Simulation summary

compound; space group; case; theory; work function [eV]
NiCoSi2As2; R3m, rhombohedral; (11-20)-oriented surface, 8.2 Å slab; GGA-PBE; 4.60
VO2; -; (100)-oriented film, ~9 Å thick; GGA-PBE; 5.79
VHfO4; P21/c, monoclinic; (001)-oriented surface, 15.3 Å slab; GGA-PBEsol; 4.25
PbBe2LiGe; P4/nmm, tetragonal; (100)-oriented surface, 5.9 Å slab; GGA-PBE; 3.97
CdO; Fm-3m; (110) surface, 8.5 Å film; DFT-LDA; 4.88
MnSb; P63/mmc, hexagonal; (11-20)-oriented surface, 4.0 Å slab; GGA-PBE; 4.37
L10 NiCu; P4/mmm; (110) surface, 7.1 Å film; BLYP; 4.34
ordered Zn0.5Cd0.5O; P4/mmm, tetragonal; (110)-oriented surface, 6.9 Å slab; GGA-PBE; 4.87